[DFT-r2SCAN] Ag₄Au₅Ga [No. 2]: formation energy = -0.07 eV/atom
[r2SCAN+rVV10] CuBe₂Cl₆ [No. 15]: volume = 21.8 Å³/atom
[DFT-r2SCAN] TiTa2Si6 [C222]: absorption of a small sphere in water (400 to 700 nm) = 7.9 μm²/μm³, absorption of a small sphere in water (700 to 1350 nm) = 5.1 μm²/μm³
[r2SCAN+rVV10] TiSbS4 [P2/m]: permittivity at 633 nm (ε1) = 5.3, permittivity at 633 nm (ε2) = 5.9
[DFT-r2SCAN] Ta6O13 [C2/m]: states at Fermi level with spin-orbit coupling = 0.29 per eV per atom, cohesive energy with spin-orbit coupling = 7.18 eV/atom
[DFT-r2SCAN] SrNi3B [Imma]: unscreened plasma energy of free electrons = 2.93 eV, least unscreened plasma energy over polarisations = 2.65 eV, lowest plasmon = 8.60 eV, plasmonic quality −ε1/ε2 at 633 nm = 0.28, sunlight absorbed by an opaque piece = 42 %, daylight through a 10 nm film = 27 %
[r2SCAN+rVV10] Re₂Sb₄O₁₃ [No. 2]: mean Bader basin volume (Re) = 11.6 Å³, mean Bader basin volume (Sb) = 19.0 Å³, mean Bader basin volume (O) = 15.1 Å³
[DFT-r2SCAN] RuGe [No. 221]: absorption of a small sphere in water (400 to 700 nm) = 12 μm²/μm³, absorption of a small sphere in water (700 to 1350 nm) = 8.4 μm²/μm³